{"compound": "one Sr atom on suspended single-layer 1H-MoS2 with a vacancy cluster of one Mo plus three nearest-neighbour S atoms, cut from the top face", "system": "binding site reached from above, in-plane periodic sheet, 77 atoms per cell excluding the adatom", "method": "r²SCAN+rVV10", "highest filled level relative to the vacuum (on the atom's side) [eV]": -4.66, "lowest empty level relative to the vacuum (on the atom's side) [eV]": -4.19}
{"compound": "Bi single atom + V_Se(top) in free-standing 1T-PtSe2 monolayer", "system": "binding site reached from above, in-plane periodic sheet, 47 atoms per cell excluding the adatom", "method": "r²SCAN+rVV10", "highest filled level relative to the vacuum (on the atom's side) [eV]": -5.36, "lowest empty level relative to the vacuum (on the atom's side) [eV]": -5.21}
{"compound": "isolated Cr atom on defective free-standing ML 1H-MoS2 (one V_S, upper S sublayer)", "system": "binding site reached from above, in-plane periodic sheet, 80 atoms per cell excluding the adatom", "method": "r²SCAN+rVV10", "highest filled level relative to the vacuum (on the atom's side) [eV]": -5.37, "lowest empty level relative to the vacuum (on the atom's side) [eV]": -4.79}
{"compound": "one Li atom on free-standing monolayer 1T-PtSe2 with one Pt vacancy", "system": "where it lands from above, in a periodic sheet of 47 atoms", "method": "HSE06+rVV10 on r²SCAN+rVV10 geometries", "highest filled level relative to the vacuum (on the atom's side) [eV]": -5.04, "lowest empty level relative to the vacuum (on the atom's side) [eV]": -4.17}
{"compound": "single Pt adatom on a free-standing pristine GaS monolayer", "system": "adsorbed state, 64-atom supercell of the sheet", "method": "HSE06+rVV10 on r²SCAN+rVV10 geometries", "highest filled level relative to the vacuum (on the atom's side) [eV]": -6.80, "lowest empty level relative to the vacuum (on the atom's side) [eV]": -4.23}
{"compound": "Rh adatom on a free-standing 1H-MoS2 monolayer with a V_S2 column vacancy (top and bottom S of the same column missing)", "system": "adsorbed state, 79-atom supercell of the sheet", "method": "HSE06+rVV10 on r²SCAN+rVV10 geometries", "highest filled level relative to the vacuum (on the atom's side) [eV]": -6.20, "lowest empty level relative to the vacuum (on the atom's side) [eV]": -4.44}
{"compound": "single Y atom on S-deficient freestanding monolayer 1H-MoS2, two neighbouring S atoms removed from the top surface", "system": "binding site reached from above, in-plane periodic sheet, 79 atoms per cell excluding the adatom", "method": "HSE06+rVV10 on r²SCAN+rVV10 geometries", "highest filled level relative to the vacuum (on the atom's side) [eV]": -5.40, "lowest empty level relative to the vacuum (on the atom's side) [eV]": -4.29}
{"compound": "one W atom on free-standing monolayer 1H-WSe2 with a vacancy of one W and three of its Se neighbours (cut from the upper face)", "system": "binding site reached from above, in-plane periodic sheet, 77 atoms per cell excluding the adatom", "method": "HSE06+rVV10 on r²SCAN+rVV10 geometries", "highest filled level relative to the vacuum (on the atom's side) [eV]": -5.37, "lowest empty level relative to the vacuum (on the atom's side) [eV]": -4.42}
{"compound": "single Pt adatom on a free-standing pristine 1H-MoTe2 monolayer", "system": "adsorbed state, 63-atom supercell of the sheet", "method": "HSE06+rVV10 on r²SCAN+rVV10 geometries", "highest filled level relative to the vacuum (on the atom's side) [eV]": -5.28, "lowest empty level relative to the vacuum (on the atom's side) [eV]": -3.75}
{"compound": "Co single atom + V_S(top) in free-standing 1T-ZrS2 monolayer", "system": "binding site reached from above, in-plane periodic sheet, 47 atoms per cell excluding the adatom", "method": "r²SCAN+rVV10", "remark": "the spin state depends on the k-mesh", "highest filled level relative to the vacuum (on the atom's side) [eV]": -5.15, "lowest empty level relative to the vacuum (on the atom's side) [eV]": -5.05}
{"compound": "single Pt adatom on a free-standing pristine GaSe monolayer", "system": "adsorbed state, 64-atom supercell of the sheet", "method": "HSE06+rVV10 on r²SCAN+rVV10 geometries", "highest filled level relative to the vacuum (on the atom's side) [eV]": -6.11, "lowest empty level relative to the vacuum (on the atom's side) [eV]": -3.80}
{"compound": "lone molybdenum (Mo) atom on free-standing pristine monolayer 1H-MoS2, lattice stretched 6% in both in-plane directions", "system": "adsorbed state, 81-atom supercell of the sheet", "method": "r²SCAN+rVV10", "remark": "the spin state depends on the k-mesh", "highest filled level relative to the vacuum (on the atom's side) [eV]": -5.03, "lowest empty level relative to the vacuum (on the atom's side) [eV]": -4.85}
{"compound": "K single atom + V_Se(top) in free-standing 1T-HfSe2 monolayer", "system": "binding site reached from above, in-plane periodic sheet, 47 atoms per cell excluding the adatom", "method": "r²SCAN+rVV10", "highest filled level relative to the vacuum (on the atom's side) [eV]": -4.21, "lowest empty level relative to the vacuum (on the atom's side) [eV]": -4.13}
{"compound": "single Sb adatom on suspended monolayer 1H (trigonal prismatic) MoS2 with one Mo site occupied by Nb", "system": "adsorbed state, 81-atom supercell of the sheet", "method": "r²SCAN+rVV10", "highest filled level relative to the vacuum (on the atom's side) [eV]": -5.71, "lowest empty level relative to the vacuum (on the atom's side) [eV]": -4.60}
{"compound": "Ru adatom on free-standing 1L 1H-MoS2 with one V_Mo point defect", "system": "adsorbed state, 80-atom supercell of the sheet", "method": "HSE06+rVV10 on r²SCAN+rVV10 geometries", "highest filled level relative to the vacuum (on the atom's side) [eV]": -5.83, "lowest empty level relative to the vacuum (on the atom's side) [eV]": -5.01}
{"compound": "lone copper (Cu) atom on free-standing pristine monolayer 1H-MoS2, lattice stretched 6% in both in-plane directions", "system": "adsorbed state, 81-atom supercell of the sheet", "method": "r²SCAN+rVV10", "remark": "the spin state depends on the k-mesh", "highest filled level relative to the vacuum (on the atom's side) [eV]": -5.20, "lowest empty level relative to the vacuum (on the atom's side) [eV]": -5.05}
{"compound": "Na adatom on free-standing 1H-WSe2 monolayer with a WSe_6 vacancy, one W removed with all six nearest Se", "system": "adsorbed state, 74-atom supercell of the sheet", "method": "r²SCAN+rVV10", "highest filled level relative to the vacuum (on the atom's side) [eV]": -5.12, "lowest empty level relative to the vacuum (on the atom's side) [eV]": -4.93}
{"compound": "V adatom on free-standing single-layer 1H-MoS2 with a 21.8° tilt boundary of 5- and 7-fold rings containing Mo-Mo bonds", "system": "adsorbed state, 120-atom supercell of the sheet", "method": "r²SCAN+rVV10", "remark": "the cell has a second, opposite boundary", "highest filled level relative to the vacuum (on the atom's side) [eV]": -5.40, "lowest empty level relative to the vacuum (on the atom's side) [eV]": -5.14}
{"compound": "one Cr atom on free-standing monolayer 1H-WSe2 with one W vacancy", "system": "where it lands from above, in a periodic sheet of 80 atoms", "method": "r²SCAN+rVV10", "highest filled level relative to the vacuum (on the atom's side) [eV]": -5.31, "lowest empty level relative to the vacuum (on the atom's side) [eV]": -4.24}
{"compound": "Ir adatom on free-standing 1L 1H-MoSe2 with one V_Mo point defect", "system": "adsorbed state, 80-atom supercell of the sheet", "method": "r²SCAN+rVV10", "highest filled level relative to the vacuum (on the atom's side) [eV]": -5.04, "lowest empty level relative to the vacuum (on the atom's side) [eV]": -4.64}
{"compound": "Nb adatom on free-standing 1H-MoS2 monolayer with a MoS_6 vacancy, one Mo removed with all six nearest S", "system": "adsorbed state, 74-atom supercell of the sheet", "method": "HSE06+rVV10 on r²SCAN+rVV10 geometries", "highest filled level relative to the vacuum (on the atom's side) [eV]": -6.10, "lowest empty level relative to the vacuum (on the atom's side) [eV]": -5.56}
{"compound": "single Ti atom on unsupported monolayer hexagonal BN with one B vacancy at 6% equibiaxial tensile strain", "system": "adsorbed state, 71-atom supercell of the sheet", "method": "HSE06+rVV10 on r²SCAN+rVV10 geometries", "highest filled level relative to the vacuum (on the atom's side) [eV]": -4.96, "lowest empty level relative to the vacuum (on the atom's side) [eV]": -1.75}
{"compound": "Na adatom on a free-standing 1H-MoSe2 monolayer with a V_Se2 column vacancy (top and bottom Se of the same column missing)", "system": "adsorbed state, 79-atom supercell of the sheet", "method": "HSE06+rVV10 on r²SCAN+rVV10 geometries", "highest filled level relative to the vacuum (on the atom's side) [eV]": -4.93, "lowest empty level relative to the vacuum (on the atom's side) [eV]": -3.77}
{"compound": "one Co atom on defect-free freestanding single-layer 1T-PtS2", "system": "adsorbed state, 48-atom supercell of the sheet", "method": "HSE06+rVV10 on r²SCAN+rVV10 geometries", "remark": "the spin state depends on the k-mesh", "highest filled level relative to the vacuum (on the atom's side) [eV]": -4.77, "lowest empty level relative to the vacuum (on the atom's side) [eV]": -4.32}
{"compound": "one Ni atom on free-standing pristine monolayer 1H-MoTe2", "system": "where it lands, in a periodic sheet of 63 atoms", "method": "HSE06+rVV10 on r²SCAN+rVV10 geometries", "highest filled level relative to the vacuum (on the atom's side) [eV]": -5.25, "lowest empty level relative to the vacuum (on the atom's side) [eV]": -3.89}
{"compound": "single Pd atom on S-deficient freestanding monolayer 1H-MoS2, two neighbouring S atoms removed from the top surface", "system": "binding site reached from above, in-plane periodic sheet, 79 atoms per cell excluding the adatom", "method": "r²SCAN+rVV10", "highest filled level relative to the vacuum (on the atom's side) [eV]": -5.89, "lowest empty level relative to the vacuum (on the atom's side) [eV]": -4.76}
{"compound": "K adatom on a free-standing 1H-MoS2 monolayer with a V_S2 column vacancy (top and bottom S of the same column missing)", "system": "adsorbed state, 79-atom supercell of the sheet", "method": "r²SCAN+rVV10", "highest filled level relative to the vacuum (on the atom's side) [eV]": -4.56, "lowest empty level relative to the vacuum (on the atom's side) [eV]": -3.95}
{"compound": "Ag single atom on divacancy-defective freestanding h-BN monolayer", "system": "adsorbed state, 70-atom supercell of the sheet", "method": "HSE06+rVV10 on r²SCAN+rVV10 geometries", "highest filled level relative to the vacuum (on the atom's side) [eV]": -6.14, "lowest empty level relative to the vacuum (on the atom's side) [eV]": -4.74}
{"compound": "one Hf atom on free-standing pristine monolayer GaSe", "system": "where it lands, in a periodic sheet of 64 atoms", "method": "HSE06+rVV10 on r²SCAN+rVV10 geometries", "highest filled level relative to the vacuum (on the atom's side) [eV]": -4.26, "lowest empty level relative to the vacuum (on the atom's side) [eV]": -3.60}
{"compound": "isolated Co atom on substrate-free 1T-SnS2 single layer with a cross-layer S vacancy pair on nearest-neighbour top and bottom sites", "system": "adsorbed state, 46-atom supercell of the sheet", "method": "HSE06+rVV10 on r²SCAN+rVV10 geometries", "highest filled level relative to the vacuum (on the atom's side) [eV]": -6.11, "lowest empty level relative to the vacuum (on the atom's side) [eV]": -4.96}
{"compound": "Pt adatom on free-standing 1H-MoS2 monolayer with a MoS_6 vacancy, one Mo removed with all six nearest S", "system": "adsorbed state, 74-atom supercell of the sheet", "method": "r²SCAN+rVV10", "highest filled level relative to the vacuum (on the atom's side) [eV]": -5.86, "lowest empty level relative to the vacuum (on the atom's side) [eV]": -5.55}
{"compound": "Zn single atom + V_S(top) in free-standing 1T-HfS2 monolayer", "system": "binding site reached from above, in-plane periodic sheet, 47 atoms per cell excluding the adatom", "method": "r²SCAN+rVV10", "highest filled level relative to the vacuum (on the atom's side) [eV]": -4.89, "lowest empty level relative to the vacuum (on the atom's side) [eV]": -4.79}